Computed values

In5Sn3 in P4/mmm, Si substituting for In (site 1 of 3), 1 in 20; DFT-r2SCAN; unit cell dimension a: 3.517 angstrom; c-axis length: 17.13 angstrom; average nearest-neighbor distance at the 12-coordinate dopant site: 3.230 angstrom; relative change in mean atomic volume: -0.932 %
NbW$_{2}$MoSe$_{8}$ in Cm, no. 8; r2SCAN+D3(BJ); unit cell dimension a: 26.49 angstrom; unit-cell parameter b: 3.342 angstrom; c-axis length: 5.786 angstrom
germanium disulphide in P4$_{2}$/nmc, no. 137, tungsten substitutional on germanium, 1 in every 8 substituted; r2SCAN+D3(BJ); unit cell dimension a: 3.523 angstrom; c-axis length: 10.87 angstrom; average nearest-neighbor distance at the 4-coordinate dopant site: 2.213 angstrom; relative change in mean atomic volume: 1.392 %
CaAu$_{2}$Al in P6$_{3}$/mmc, no. 194, nickel substitutional on gold, Ni doping level: 25%; DFT-r2SCAN; unit cell dimension a: 4.355 angstrom; c-axis length: 10.00 angstrom; average nearest-neighbor distance at the 11-coordinate dopant site: 2.918 angstrom; relative change in mean atomic volume: -1.743 %